First-principles data

Q: What does AM05 give for intermetallic RbK4CuBi2 (R-3m, rhombohedral) (remark: doubtful: the gap is so narrow that the bands may be inverted)?
A: The electron effective mass m* is 0.12 mₑ.

Q: What does r²SCAN give for Cs2N3Br (P4/mbm, tetragonal)?
A: The electron effective mass m* is 0.71 mₑ.

Task: estimate the r²SCAN+rVV10 result for manganese zinc fluoride (MnZnF4) (Pnc2, orthorhombic) (remark: not the ground state).
Answer: electron effective mass m* 0.47 mₑ

Task: estimate the r²SCAN result for magnesium vanadium oxide (Mg3V2O8) (Cmce, orthorhombic) (remark: doubtful).
Answer: electron effective mass m* 4.98 mₑ

Q: What does GGA-PBEsol give for cadmium bromide (CdBr3) (C2, monoclinic)?
A: The electron effective mass m* is 0.79 mₑ.

Task: estimate the r²SCAN+rVV10 result for Si2H7NS (Cc, monoclinic).
Answer: electron effective mass m* 0.67 mₑ

Task: estimate the GGA-PBEsol result for strontium tantalum niobium oxide (Sr2TaNbO7) (Amm2, orthorhombic).
Answer: electron effective mass m* 0.68 mₑ

Task: estimate the GGA-PBEsol result for lead cadmium telluride (PbCd3Te4) (R3m, rhombohedral) (lattice parameters set to PbZn3Te4 values).
Answer: electron effective mass m* 0.43 mₑ

Q: What does r²SCAN give for Y2ScGaO6 (R-3)?
A: The electron effective mass m* is 1.00 mₑ.

Q: What does r²SCAN give for Mg2GaSbN4 (Pmc2_1, orthorhombic)?
A: The electron effective mass m* is 0.18 mₑ.

Q: What does r²SCAN+D3(BJ) give for demicheleite-(I) (BiSI)?
A: The electron effective mass m* is 0.36 mₑ.

Q: What does rev-vdW-DF2 give for MoSeTe (Cm, monoclinic) (remark: doubtful)?
A: The electron effective mass m* is 0.58 mₑ.

Q: What does GGA-PBEsol give for sodium yttrium cobalt oxide (NaYCo4O8) (F-43m, cubic) (-3% (001) biaxial strain, out-of-plane dimension fixed) (remark: doubtful)?
A: The electron effective mass m* is 0.96 mₑ.

Task: estimate the OFR2 result for ZnGeF6 (P-31c, trigonal).
Answer: electron effective mass m* 0.49 mₑ

Task: estimate the DFT-LDA result for Pb3STe2 (P3m1) (remark: doubtful).
Answer: electron effective mass m* 0.23 mₑ

Task: estimate the HSE result for indium palladium mercury chloride (In2PdHg2Cl8) (C2/m, monoclinic) (remark: doubtful).
Answer: electron effective mass m* 1.71 mₑ

Task: estimate the SOGGA result for C16H12N8Se2 (P-1) (remark: doubtful).
Answer: electron effective mass m* 5.16 mₑ

Q: What does r²SCAN give for LuScTa2O8 (P2)?
A: The electron effective mass m* is 1.80 mₑ.

Q: What does rVV10 give for C3H5NSe2 (P-1, triclinic) (lattice parameters set to C3H5NS2 values) (remark: doubtful)?
A: The electron effective mass m* is 2.96 mₑ.

Q: What does HSE06+D3 give for C13H6F3I2N (P2_12_12_1, orthorhombic)?
A: The electron effective mass m* is 4.40 mₑ.

Q: What does GGA-PBEsol give for ordered CuAl0.25Ga0.75Te2 (P1, triclinic) (remark: doubtful: the gap is so narrow that the bands may be inverted)?
A: The electron effective mass m* is 0.13 mₑ.

Task: estimate the vdW-DF2 result for C18H12N4 (P-1) (-1.5% biaxial strain in the (001) plane) (remark: doubtful).
Answer: electron effective mass m* 1.69 mₑ

Task: estimate the DFT-LDA result for barium cadmium antimonide (Ba2CdSb2) (Cmc2_1, orthorhombic).
Answer: electron effective mass m* 0.12 mₑ

Task: estimate the HSE result for stannite-type CuMn2InSe4 (I-42m, tetragonal) (+1% strain along the [110] axis, no transverse cell relaxation).
Answer: electron effective mass m* 0.20 mₑ